Computed values

a (100)-oriented SnInPd2Sr surface (P4/nmm) (film 4.7 angstroms in thickness) was studied in DFT-PBEsol, where its E_vac − E_F equals 3.20 eV.

Within rMS-RPBEl, a thin (101)-oriented layer of Au4Fe (approx. thickness: 8 Å, orientation: {551} (parent cubic basis), substitution: Hg for outermost Au) is found to have an E_vac − E_F of 4.45 eV.

Within DFT-r2SCAN, a (100)-oriented Ni7Pt2Co2 surface (C2/m) (film 11.4 angstroms in thickness) is found to have an E_vac − E_F of 4.79 eV.

A thin (10-10)-oriented layer of SnCo (t ≈ 10 Å, outermost Sn atoms replaced with Si) was studied in PBEsol+SOC, where its E_vac − E_F equals 4.88 eV.

a (100)-oriented RuCr4 surface (I4/m) (film 6.4 angstroms in thickness) was studied in DFT-PBEsol, where its E_vac − E_F equals 4.37 eV.

Within rVV10, a thin (100)-oriented layer of SnInAu2 (~8 Å thick ({11-20} of the parent hexagonal lattice), outermost In replaced by Bi) is found to have an E_vac − E_F of 4.54 eV.

a (101)-oriented Cu4Ni2Y surface (I4/mmm) (film 7.6 angstroms in thickness) was studied in DFT-PBEsol, where its E_vac − E_F equals 4.71 eV.

A thin (110)-oriented layer of Zn2Ba3Ge4 (≈8-Å-thick layer with the outermost Zn substituted by Hg, indices in the ordered crystal's lattice basis) was studied in DFT-HSE06, where its E_vac − E_F equals 3.01 eV.

Within MS1, a (110)-oriented InNbTi2 surface (P4/mmm) (film 7.1 angstroms in thickness) is found to have an E_vac − E_F of 4.35 eV.

Within r²SCAN+rVV10, the (010) surface of HfNbNiSi2 (C2/m) (5.7 Å film) is found to have an E_vac − E_F of 4.43 eV.

The (100) surface of ZrWCoSi2 (I-4m2) (3.7 Å film) was studied in BEEF-vdW, where its E_vac − E_F equals 4.46 eV.

An atomically thin sheet of VTi2Hf2Se10 (C2/m) (thickness of 2 layers) was studied in HSEsol (remark: doubtful: this k-mesh is coarse for a metal), where its E_vac − E_F equals 6.02 eV.

Within HISS, a (10-10)-oriented Ga5RhZr3 surface (P-62m) (film 5.7 angstroms in thickness) is found to have an E_vac − E_F of 3.97 eV.

Within DFT-r2SCAN, a (110)-oriented CoRu4Ta2Ti3 surface (P4mm) (film 8.6 angstroms in thickness) is found to have an E_vac − E_F of 4.55 eV.

Within DFT-r2SCAN, a (111)-oriented Rh3Cr surface (Pm-3m) (film 8.6 angstroms in thickness) is found to have an E_vac − E_F of 4.74 eV.

Within WC, a (11-20)-oriented Al6Cu2CoRu surface (P3m1) (film 4.1 angstroms in thickness) is found to have an E_vac − E_F of 4.28 eV.

a (100)-oriented PtCaBa surface (P4/nmm) (film 11.8 angstroms in thickness) was studied in DFT-HSE06, where its E_vac − E_F equals 2.62 eV.

The (110) surface of VRuIrGa (F-43m) (4.2 Å film) was studied in DFT-PBEsol, where its E_vac − E_F equals 4.78 eV.

a (11-20)-oriented SnAuAs surface (P3m1) (film 9.8 angstroms in thickness) was studied in r²SCAN+SOC, where its E_vac − E_F equals 4.75 eV.

Within HSE12s, a (100)-oriented PdTa3 surface (Cmmm) (film 6.9 angstroms in thickness) is found to have an E_vac − E_F of 4.10 eV.

Within DFT (LDA), the (100) surface of SrAu2ZnSn (I-4m2) (6.6 Å film) is found to have an E_vac − E_F of 3.74 eV.

Within PBEsol+D3(BJ), a (100)-oriented Sn2In4Au3 surface (I-4m2) (film 9.3 angstroms in thickness) is found to have an E_vac − E_F of 4.34 eV.

a (110)-oriented La6CN2 surface (P-1) (film 12.4 angstroms in thickness) was studied in DFT (LDA) (remark: doubtful: the cells may differ in a second way, such as a distortion that only some of them made, so their differences needn't come from the stated change), where its E_vac − E_F equals 2.67 eV.

a (110)-oriented NiPdPtMo surface (P4mm) (film 7.7 angstroms in thickness) was studied in HISS+SOC, where its E_vac − E_F equals 4.72 eV.

Within DFT-r2SCAN, a (010)-oriented AgSrBa2 surface (Pnma) (film 16.6 angstroms in thickness) is found to have an E_vac − E_F of 2.28 eV.

a (110)-oriented AlV3 surface (P4/mmm) (film 4.3 angstroms in thickness) was studied in DFT (LDA), where its E_vac − E_F equals 4.93 eV.

Within r²SCAN+SOC, a (11-20)-oriented CuAuZr surface (P-6m2) (film 8.9 angstroms in thickness) is found to have an E_vac − E_F of 4.34 eV.

Within r²SCAN+SOC, a (110)-oriented AlCuNiCo surface (F-43m) (film 4.0 angstroms in thickness) (remark: doubtful) is found to have an E_vac − E_F of 4.61 eV.

An As dopant on a S site (site 2 of 3) in a sheet of Pt2HfS3Se3 (1 in every 9 substituted) was studied in TM (remark: doubtful), where its E_vac − E_F equals 5.65 eV.

Within DFT-PBEsol, a (010)-oriented Au6PdMg2 surface (C2/m) (film 7.9 angstroms in thickness) is found to have an E_vac − E_F of 4.55 eV.

Within DFT (LDA), the (010) surface of Ag3Al5 (Cm) (7.3 Å film) is found to have an E_vac − E_F of 4.34 eV.

Within HISS, a thin (100)-oriented layer of MoZrHf (approximately 8 Å thick) is found to have an E_vac − E_F of 3.19 eV.